First-principles data

Q: What does RPBE//r2SCAN+rVV10 give for the removal of one surface atom as H2O(g) on initially bare amorphous InGaZnO4, after adsorbing 3.4 HBr per nm² (1.16 nm² cell) (remark: not checked against measurements; a rebuilt layer, which a real surface needn't reach; an upper bound; one patch of a glass that a learned potential made)?
A: The E_rem, lowest value among the sites found, any ligands sourced from the surface is 1.07 eV.

Q: What does HSE06//r2SCAN+rVV10 give for the removal of one surface atom as SiF4(g) on Si0.5Ge0.5(100)-(2×1), with one H on each dimer atom, after adsorbing 4.9 HF per nm² (1.23 nm² cell) (remark: not checked against measurements; a rebuilt layer, which a real surface needn't reach; an upper bound; one random arrangement of the alloy)?
A: The E_rem, lowest value among the sites found, any ligands sourced from the surface is 2.06 eV.

Q: What does HSE06//r2SCAN+rVV10 give for the removal of one surface atom as SiH2(g) on H adsorbed on clean Si(100)-p(2×2) with tilted dimers, 8.5 atoms/nm² (periodic surface cell, 1.18 nm² in area) (remark: not checked against measurements; a rebuilt layer, which a real surface needn't reach; an upper bound)?
A: The E_rem, lowest value among the sites found, any ligands sourced from the surface is 4.62 eV.

Q: What does rev-vdW-DF2//r2SCAN+rVV10 give for the removal of one surface atom as H2O(g) on initially bare monoclinic HfO2 (-111) surface at a HBr coverage of 5.3 nm⁻² (periodic surface cell, 1.31 nm² in area) (remark: not checked against measurements; a rebuilt layer, which a real surface needn't reach; an upper bound)?
A: The E_rem, lowest value among the sites found, any ligands sourced from the surface is 1.21 eV.

Q: What does rev-vdW-DF2//r2SCAN+rVV10 give for the removal of one surface atom as CuF(g) on bare Cu(111) following fluorine adsorption, 9.1 × 10¹⁴ cm⁻² F added (periodic surface cell, 0.66 nm² in area) (remark: not checked against measurements; an upper bound)?
A: The E_rem, lowest value among the sites found, any ligands sourced from the surface is 3.18 eV.

Q: What does rev-vdW-DF2//r2SCAN+rVV10 give for the removal of one surface atom as Ni(g) on clean NiAl(110) surface after uptake of 8.7 N atoms/nm² (periodic surface cell, 0.92 nm² in area) (remark: not checked against measurements; a rebuilt layer, which a real surface needn't reach; an upper bound; r2SCAN+rVV10's magnetism here may be an artefact; this coverage is unstable against its neighbours, or a lower structure was missed)?
A: The E_rem, lowest value among the sites found, any ligands sourced from the surface is 4.84 eV.

Task: estimate the HSE06//r2SCAN+rVV10 result for the removal of one surface atom as H2O(g) on rearranged configuration of a-Al2O3 with surface OH after HF adsorption at 1.8 molecules/nm² (periodic surface cell, 1.11 nm² in area) (remark: not checked against measurements; a rebuilt layer, which a real surface needn't reach; an upper bound; one patch of a glass that a learned potential made).
Answer: E_rem, lowest value among the sites found, any ligands sourced from the surface 0.55 eV

Q: What does r2SCAN+rVV10 give for the removal of one surface atom as MoCl5(g) on bare Mo(110) following chlorine adsorption, 7.2 × 10¹⁴ cm⁻² Cl added (periodic surface cell, 0.84 nm² in area) (remark: not checked against measurements; an upper bound)?
A: The E_rem, lowest value among the sites found, any ligands sourced from the surface is 11.64 eV.